Ti on β-Ga2O3(001) was studied in r²SCAN with HSE06 band edges (remark: this method failed its lab check), where its E_c − E_F at the interface equals -0.03 eV and its E_F − E_v at the interface equals 4.22 eV.

Within hybrid DFT (HSE06), Si_Ge substitutional impurity at the TiGe2(010)∥Ge(001) interface (1.24×10¹⁴ per cm²) (remark: an idealized interface; the same calculation in r2SCAN failed its lab check) is found to have an n-type SBH of 0.58 eV and a Schottky barrier height for holes of 0.17 eV.

Within r²SCAN with HSE06 band edges, Ti2Ga on AlN(000-1) (remark: this method failed its lab check) is found to have an E_c − E_F at the interface of 0.96 eV and an E_F − E_v at the interface of 4.65 eV.

a film of LaCuO3 (11-20) [R-3c] on PrNbO4 (010) [C2/c] was studied in r²SCAN+rVV10 with HSE06 band edges (remark: this method failed a lab check: a barrier's change between two metals on one substrate; 4f levels left out), where its E_c − E_F at the interface equals 3.57 eV and its E_F − E_v at the interface equals 1.66 eV.

Within r²SCAN with HSE06 band edges, Rh on Cd2SeTe (001) (remark: this method failed a lab check: a barrier's change between two contacts on one III–V crystal; this method failed a lab check: a barrier's change between two nitrides or other such compounds on Si or Ge) is found to have an E_c − E_F at the interface of 0.22 eV and an E_F − E_v at the interface of 0.87 eV.

Within r²SCAN+rVV10 with HSE06 band edges, a film of Mg (10-11) [P63/mmc] on MgWO4 (110) [P2/c] (remark: this method failed a lab check: a barrier's change between two metals on one substrate) is found to have an E_c − E_F at the interface of 0.29 eV and an E_F − E_v at the interface of 4.52 eV.

C49-TiSi2(021)/Si(110):Bi_Si, interface site (1.19×10¹⁴ per cm²) was studied in hybrid DFT (HSE06) (remark: an idealized interface; the same calculation in r2SCAN failed its lab check), where its n-type SBH equals 0.42 eV and its Schottky barrier height for holes equals 0.73 eV.

YAu on β-Ga2O3 (001) was studied in r²SCAN with HSE06 band edges (remark: this method failed its lab check), where its E_c − E_F at the interface equals -0.11 eV and its E_F − E_v at the interface equals 4.29 eV.

Within r²SCAN+rVV10 with HSE06 band edges, a film of ZrAl3 (101) [I4/mmm] on ZrO2 (110) [Fm-3m] (remark: this method failed a lab check: a barrier's change between two metals on one substrate) is found to have an E_c − E_F at the interface of 0.51 eV and an E_F − E_v at the interface of 4.48 eV.

a film of Os (0001) [P63/mmc] on K2HgO2 (110) [I4/mmm] was studied in r²SCAN+rVV10 with HSE06 band edges (remark: this method failed a lab check: a barrier's change between two metals on one substrate), where its E_c − E_F at the interface equals 0.44 eV and its E_F − E_v at the interface equals 2.85 eV.

Within DFT (r2SCAN), W_Ti substitutional defect at the Si(001)/C49-TiSi2(010) interface (1.69×10¹⁴ per cm²) (remark: an idealized interface; this method failed its lab check) is found to have an n-type SBH of 0.39 eV and a Schottky barrier height for holes of 0.39 eV.

Ta2Co on AlGaN2(000-1) was studied in r²SCAN with HSE06 band edges (remark: this method failed its lab check), where its E_c − E_F at the interface equals 1.55 eV and its E_F − E_v at the interface equals 2.64 eV.

Within r²SCAN+rVV10 with HSE06 band edges, 1L-ZrS2 supported on As (01-12) (remark: this method failed a lab check: a barrier's change between two contacts, against spectra) is found to have an E_c − E_F at the interface of 0.262 eV and an E_F − E_v at the interface of 1.724 eV.

Experiment gives Zn on Si a Schottky barrier for electrons of 0.75 eV (300 K, n-type) and a Schottky barrier for holes of 0.5 eV (p-type). Zn on Si (110) was studied in r²SCAN with HSE06 band edges, where its E_c − E_F at the interface equals 0.61 eV and its E_F − E_v at the interface equals 0.51 eV.

YB2 on ZnO(0001) was studied in r²SCAN with HSE06 band edges (remark: this method failed its lab check), where its E_c − E_F at the interface equals -0.91 eV and its E_F − E_v at the interface equals 3.41 eV.

a film of NbGe2 (10-10) [P6222] on BaTiO3 (010) [Amm2] was studied in r²SCAN+rVV10 with HSE06 band edges (remark: this method failed a lab check: a barrier's change between two metals on one substrate), where its E_c − E_F at the interface equals 0.16 eV and its E_F − E_v at the interface equals 3.35 eV.